We ran HSE06 on Mo3Ni (Pm-3n) and found that its heat of formation is 0.2 eV per atom.
When tetragonal Ti3Zn2In (P4/mmm) is calculated with LDA (remark: doubtful: it includes the strain energy of another functional's geometry), the heat of formation is -0.2 eV per atom.
When trigonal YHf2N3 (P-3m1) is calculated with SCAN+rVV10, the heat of formation is -2.1 eV per atom.
When rhombohedral ScTl2InCl6 (R3) is calculated with MACE-MPA-0 (machine-learned potential), the heat of formation is -1.6 eV per atom.
When monoclinic Ga3GeCN3 (Pm) is calculated with r2SCAN, the heat of formation is -0.4 eV per atom.
When TaWRu4Rh2 (P4/mmm) is calculated with LDA, the heat of formation is -0.2 eV per atom.
We ran PBEsol on cubic MnCo3 (Pm-3m) and found that its heat of formation is 0.0 eV per atom.
We ran r2SCAN on monoclinic Zn2ZrO4 (C2/m) and found that its heat of formation is -2.5 eV per atom.
We ran WC on monoclinic Ba3SrGe2Te8 (Pm) and found that its heat of formation is -1.1 eV per atom.
When tetragonal Ti3TaCN3 (P4/mmm) is calculated with SevenNet-l3i5 (machine-learned potential), the heat of formation is -1.4 eV per atom.
When cubic RhBiS (P213) is calculated with r²SCAN+SOC, the heat of formation is -0.5 eV per atom.
We ran r²SCAN+rVV10 on hexagonal Y3Ir2CuAl3 (P-62m) and found that its heat of formation is -0.8 eV per atom.
We ran r2SCAN on rhombohedral MgSiSe3 (R-3) and found that its heat of formation is -0.7 eV per atom.
When monoclinic Au3BiTe4 (C2/m) is calculated with HSE06, the heat of formation is -0.1 eV per atom.
When tetragonal Zn4S2SeTe (P-4m2) is calculated with PET-MAD-S 1.6 (machine-learned potential), the heat of formation is -0.8 eV per atom.
We ran PBEsol on cubic Ti6Ga2C (Fm-3m) and found that its heat of formation is -0.5 eV per atom.
When trigonal Ta2WSnSe8 (P3m1) is calculated with vdW-DF-cx (remark: doubtful: it includes the strain energy of another functional's geometry), the heat of formation is -0.5 eV per atom.
When orthorhombic LaAgPt2Tl2 (Cccm) is calculated with HSE06, the heat of formation is -0.4 eV per atom.
When orthorhombic CdSiPBi (I212121) is calculated with WC (remark: doubtful: it includes the strain energy of another functional's geometry), the heat of formation is 0.1 eV per atom.
We ran r2SCAN on trigonal ZrPtSSe3 (P3m1) (remark: doubtful: it includes the strain energy of another functional's geometry) and found that its heat of formation is -1.1 eV per atom.
When cubic inverse perovskite Sr3GeO is calculated with SOGGA, the heat of formation is -1.4 eV per atom.
When trigonal NbTaCN (P31m) is calculated with LDA (remark: doubtful: it includes the strain energy of another functional's geometry), the heat of formation is -0.9 eV per atom.
When trigonal Al6AsN5 (P31m) is calculated with AM05 (remark: doubtful: it includes the strain energy of another functional's geometry), the heat of formation is -1.2 eV per atom.
When tetragonal Li2BeSnTe4 (I-4) is calculated with r2SCAN, the heat of formation is -0.6 eV per atom.